Computed values

Q: What does PBEsol ΔSCF on r2SCAN geometries give for zirconium-site beryllium (Be(Zr)) in monoclinic zirconium dioxide (charge -2, atom: Zr with 7 O at 2.03 to 2.32 Å and 1 Be at 2.63 Å, 2.6 Å from the defect) (remark: such values missed their lab check, which had only other elements)?
A: The Zr 3d core-level shift relative to the perfect crystal is -0.31 eV.